compound, space group, system, observed, method, remark, result
In4HfSc, #216, -, -, HISS+SOC, -, density of states within about 0.2 eV of the Fermi energy 0.362 states/eV per atom
NbHfPb2O6, #123, -, -, GGA-PBEsol, doubtful, density of states within about 0.2 eV of the Fermi energy 0.403 states/eV per atom
MoRe4Ta2, #12, -, -, GGA-PBEsol, -, density of states within about 0.2 eV of the Fermi energy 0.719 states/eV per atom; G_VRH 147.0 GPa; E_Hill 382.2 GPa; Poisson's ratio νH in the Hill approximation 0.300; longitudinal wave speed cL in a polycrystal 5.280 km/s; S-wave velocity of the polycrystalline material 2.823 km/s
Zr2GeBiTe2, P-4m2, -, -, vdW-DF2, -, density of states within about 0.2 eV of the Fermi energy 0.427 states/eV per atom
SnZr2, #129, -, -, LDA, -, density of states within about 0.2 eV of the Fermi energy 0.792 states/eV per atom
Pd3NiCo2, #156, on the lattice of Co2NiCu3, -, GGA-PBEsol, -, density of states within about 0.2 eV of the Fermi energy 0.976 states/eV per atom; degree of spin polarisation around EF -60.06 %; maximum local spin moment 1.793 Bohr magnetons; atomic orbital magnetic moment (most magnetic element) 0.067 Bohr magnetons
SrMg2Hg2, I4/mmm, -, -, r2SCAN+D4, -, density of states within about 0.2 eV of the Fermi energy 0.521 states/eV per atom
ZnAuSrAs2, #119, -, -, HSE06, -, density of states within about 0.2 eV of the Fermi energy 0.277 states/eV per atom
Bi2YLi3, #164, -, -, PBEsol+SOC, -, density of states within about 0.2 eV of the Fermi energy 0.139 states/eV per atom
NiPdSi, #129, -, -, r²SCAN, -, density of states within about 0.2 eV of the Fermi energy 0.131 states/eV per atom; G_VRH 79.00 GPa; E_Hill 209.6 GPa; single-crystal elastic constant C11 257.1 GPa; single-crystal elastic constant C12 172.6 GPa; single-crystal elastic constant C13 150.5 GPa
InAl2GaCo3, #12, -4.5% biaxial strain in the (001) plane, -, SCAN+rVV10, -, density of states within about 0.2 eV of the Fermi energy 0.368 states/eV per atom; degree of spin polarisation around EF 24.07 %; maximum local spin moment 0.573 Bohr magnetons
L21 InAg2Pr, -, -, -, PBEsol+SOC, not the ground state, density of states within about 0.2 eV of the Fermi energy 2.205 states/eV per atom; maximum local spin moment 1.926 Bohr magnetons; largest orbital moment magnitude on any atom 1.870 Bohr magnetons
MoCs2Br5I, #107, "-2.25% biaxial strain in the (001) plane, other dimensions held", -, GGA-PBEsol, -, "density of states within about 0.2 eV of the Fermi energy 0.610 states/eV per atom; degree of spin polarisation around EF 100 %; maximum local spin moment 1.640 Bohr magnetons; total energy per atom referenced to zero strain 3.368 meV atom⁻¹; average in-plane normal stress (+ tensile, − compressive) -0.713 GPa"
AlFe3, #225, -, "ordered moment = 2.14 μB (ordered bcc, for Fe, Fe site with eight Fe neighbours)", LDA, -, density of states within about 0.2 eV of the Fermi energy 1.272 states/eV per atom; mean Fermi velocity ⟨vF⟩ 1.542 10⁵ m/s; degree of spin polarisation around EF 48.21 %; maximum local spin moment 2.148 Bohr magnetons
WVS4, Cmm2, on the lattice of WMoS4, -, LDA, -, density of states within about 0.2 eV of the Fermi energy 0.486 states/eV per atom
PtMoTa2, #123, -, -, r²SCAN, -, density of states within about 0.2 eV of the Fermi energy 0.803 states/eV per atom; mean Fermi velocity ⟨vF⟩ 4.183 10⁵ m/s